First-principles data

Calculations on the lithium thallium protactinium telluride LiTl₂PaTe₄ [P2/m] with r2SCAN+rVV10 yield an electron effective mass along a direction 3° from [101] of 3.7 m_0, a conduction-band effective mass along b of 5.1 m_0 and an electron effective mass along a direction 11° from [10−1] of 24 m_0. Calculations on Cs4LaCe3S8 [R-3m] with r2SCAN+rVV10 yield a conduction-band effective mass parallel to the ab plane of 0.73 m_0 and an electron effective mass along the c axis of 0.71 m_0.